First-principles data

rock-salt ScS (Fm-3m) by PET-OMAD-S (machine-learned potential) (remark: without LO-TO splitting) -> top zone-centre optical mode 332 cm^-1